We ran EAM (force field) on MoPt2Au2 [P-3m1, No. 164] (uniaxial strain ∥ [1-100]: +2%, transverse dimensions constant) and found that its energy difference ΔE with respect to the unstrained lattice is 4.236 meV atom⁻¹ and its uniaxial tensile stress (negative in compression) is 4.054 GPa. When Au2AgIn [P4/mmm, No. 123] is calculated with DFT-HSE06, the E_form is -0.13 eV atom⁻¹.